## MgNiSi [P4/nmm]
r2SCAN results
atomic volume: 15 Å^3/atom